Simulation summary

LaY2Cu in P4/mmm was studied in SevenNet-0 (machine-learned potential), where its formation energy per atom equals -0.10 eV atom⁻¹.

Within rigid-ion Morse (force field), TiBaLi2O4 in I-42m (-0.75% uniaxial strain along [001]) is found to have a volume per atom of 13.3 Å3/atom.

Within HISS+SOC, Ti2Te in P63/mmc is found to have a N(E) within ~0.2 eV of EF of 0.488 states/eV per atom.

Within r²SCAN+SOC, Cu2GeTe3 in Imm2 (-2% biaxial strain in the (010) plane) is found to have a volume per atom of 26.2 Å3/atom.

Within hybrid DFT (HSE06), AgSrO2 in C2/m is found to have a formation energy per atom of -1.46 eV atom⁻¹.

CrCoO3 in R-3 was studied in DFT (r2SCAN) (remark: doubtful: the run may have ended in a false, metastable or unconverged electronic or spin state; without LO-TO splitting), where its ω_max(Γ) equals 626 cm^-1.

Within DFT (r2SCAN), Sn2GaPtBa in Fmm2 is found to have a N(E) within ~0.4 eV of EF of 0.346 states/eV per atom.

CdAl4P4Te in R3m (+2% uniaxial strain along [11-20]) was studied in DFT (r2SCAN), where its strain energy equals 3.041 meV/atom and its σ (uniaxial, tension positive) equals 2.116 GPa.

GeSi3 in R-3 (+0.5% uniaxial strain along [0001]) was studied in DFT (r2SCAN), where its length of lattice vector a equals 9.497 Å, its unit-cell edge length c equals 5.832 Å, its theoretical density equals 3.431 g cm⁻³, its mean nearest-neighbour (NN) spacing equals 2.345 Å, its shortest Ge nearest-neighbour distance equals 2.431 Å and its longest Ge bond length in the first coordination shell equals 2.447 Å.

Within rMS-RPBEl, Pt2YCa in Fm-3m is found to have a volume per atom of 21.2 Å3/atom.

Within PET-OMAD-S (machine-learned potential), GaTa2C in R3m is found to have a shear modulus (VRH average) of 105.9 GPa, a Young's modulus E in the Hill approximation of 268.7 GPa, an elastic stiffness coefficient c11 of 321.2 GPa, an elastic stiffness coefficient c12 of 111.6 GPa, an elastic stiffness coefficient c13 of 141.6 GPa and an elastic stiffness coefficient c33 of 308.0 GPa.

Ni2HfSi2 in I4/mmm was studied in TM, where its formation energy per atom equals -0.86 eV atom⁻¹.

InAuTe2 in P1 was studied in DFT (r2SCAN), where its length of lattice vector a equals 4.698 Å, its unit-cell edge length b equals 7.433 Å, its unit-cell edge length c equals 7.594 Å, its theoretical density equals 7.223 g cm⁻³, its mean nearest-neighbour (NN) spacing equals 2.689 Å and its average nearest-neighbor distance around Te (CN = 3) equals 2.783 Å.

Within Hartree-Fock+SOC, ordered Cd0.25Hg0.25Zn0.5S in P-42m (+5.4% shear strain between [110] and [001]) is found to have a strain energy of 8.270 meV/atom and a shear stress of 1.998 GPa.

Ga3AlP2Sb2 in Cmm2 (+4.5% uniaxial strain along [001]) was studied in MGGAC, where its calculated minimum vertical band gap equals 1.133 eV.

BeCd4S5 in I-4 was studied in DFT (r2SCAN), where its ε(0) equals 9.1.